{"formula": "tetragonal Pt₆PdSn", "sg": "P4/mmm", "case": "neutral Sn-on-Pt antisite defect (next to 4 Pd and 8 Pt), 32-atom supercell, referenced to the pure elements", "xc": "PBEsol", "remark": "doubtful", "ΔEf [eV]": -1.25}
{"formula": "monoclinic TiCu₃O₄(010)", "sg": "Cm", "case": "5.9 Å thick film", "xc": "HISS", "valence band maximum below the vacuum level [eV]": 6.58}
{"formula": "triclinic Fe₂Co₃Ni₃", "sg": "P1̄", "case": "Pt replacing Fe, 1/8 substitution", "xc": "PBEsol", "substitution energy [eV]": -0.33}
{"formula": "cubic NbCr(110)", "sg": "Pm3̄m", "case": "6.5 Å thick film", "xc": "r2SCAN", "average DOS within approximately ±0.2 eV of the Fermi level [states/eV per atom]": 0.843, "spin polarisation in the vicinity of the Fermi level [%]": -37.43, "maximum local spin moment [Bohr magnetons]": 2.687}
{"formula": "monoclinic Bi₂Sb₄S₄Te₅", "sg": "Cm", "case": "sheet, 1L", "xc": "optPBE-vdW", "conduction band minimum below the vacuum level [eV]": 4.78}
{"formula": "monoclinic Ca₄Zn₄As₃PH₄", "sg": "Cm", "xc": "PET-OMat-S (machine-learned potential)", "volume [Å³/atom]": 17.9}
{"formula": "hexagonal Sc₅Ge₃", "sg": "P6₃/mcm", "case": "Au replacing Sc (8-fold site), 1/20 substitution", "xc": "r2SCAN", "average DOS within approximately ±0.4 eV of the Fermi level [states/eV per atom]": 0.564}
{"formula": "monoclinic CaAg₈Zn₄", "sg": "C2/m", "case": "neutral Zn vacancy, 26-atom host supercell", "xc": "PBEsol", "average DOS within approximately ±0.4 eV of the Fermi level [states/eV per atom]": 0.328}